DFT results

formula & system & method & remark & ¹¹⁵In isotropic hyperfine coupling constant [MHz] & ¹¹⁵In A-tensor principal value (smallest by absolute value) [MHz] & principal value of A(¹¹⁵In) with the second-largest magnitude [MHz] & ¹¹⁵In HFCC (largest-magnitude principal component) [MHz] \\
\hline
non-crystalline InGaZnO4 formed by cooling at 270 kelvin per picosecond & In atom (neighbours O at 2.10, 2.12, 2.14 and 2.14 Å; nearest metal In at 3.13 Å; 2.18 Å from the defect) with the most spin in its sphere at an O vacancy (charge +1; the missing O was bonded to 2 In, 1 Ga and 1 Zn; nearest metals Ga at 1.9 Å, Zn at 2.0 Å, In at 2.2 Å, In at 2.3 Å and Ga at 3.7 Å) & LAK on r2SCAN geometries & not checked against measurements; a learned potential made the glass; it may ionize in a larger cell; the isotropic part lacks core polarization; this form is never the stable one in HSE06 & 1373 & 1345 & 1348 & 1426 \\